DFT results

CoAu5In2Bi2 [#156] | r²SCAN | calculated band gap Eg: 0.00 eV
Pt5Si3 [#55] | HSE03 | calculated band gap Eg: 0.00 eV
Al2B4SbPAs4 [#8] | HLE16 | calculated band gap Eg: 0.97 eV
Mg2Zn5STe6 [#8], at the lattice parameters of Mg2Cd5STe6 | PBE0-1/3 | calculated band gap Eg: 2.79 eV
C5OsSe5 [#15], at the lattice parameters of C5FeSe5 | HSE06 | calculated band gap Eg: 1.65 eV
C2N2Se3 [#62], P = 2 GPa | DD-r2SCANH | calculated band gap Eg: 3.47 eV
LiO2I [#138] | RS-DDH | calculated band gap Eg: 2.29 eV
V2C [P-3m1] | HSE06 | calculated band gap Eg: 0.00 eV [measured: VC0.5 (alloy, orthorhombic, Pbcn): band gap = 0 eV (a metal, no gap)]
VO [#166], R-3m symmetry prior to optimization | r²SCAN | calculated band gap Eg: 0.00 eV
Al4ZrNbO10 [#38] | GGA-PBEsol | calculated band gap Eg: 0.00 eV
TaCo5 [C2/m] | SOGGA | calculated band gap Eg: 0.00 eV
Fe8Pt6CoPd [#2], P = 20 GPa | PBEsol+DMFT | calculated band gap Eg: 0.00 eV
Cs2ScI5 [#123] | MS-PBEl | calculated band gap Eg: 2.45 eV
Hf4TiS5Se5 [#156], (0001) biaxial strain, ε∥ = +2%, ε⊥ = 0 | rVV10 (remark: doubtful: the gap is so narrow that the bands may be crossed or inverted) | calculated band gap Eg: 0.13 eV
In2Ga5P6Sb [#160] | HSE06 | calculated band gap Eg: 0.71 eV
Pb2CdSnS4 [#25] | WC | calculated band gap Eg: 0.00 eV
ScAl3S4F4 [#156] | HSE06+D3 | calculated band gap Eg: 4.65 eV
Y2IrPd3 [#166] | HSE06 | calculated band gap Eg: 0.00 eV
PtSn2Nb2S10 [#164], P = 4 GPa | LDA | calculated band gap Eg: 0.00 eV
CuV2O6 [#2] | HSE06 | calculated band gap Eg: 3.51 eV
Zr2BAs [#63] | HSE06 | calculated band gap Eg: 0.00 eV
WMoO6, nanosheet | r²SCAN | calculated band gap Eg: 1.56 eV
Pt5Au [P4/mmm] | HSE03 | calculated band gap Eg: 0.00 eV
Hf2Mo [#12], at the lattice parameters of Ti2Mo | HSE06 | calculated band gap Eg: 0.00 eV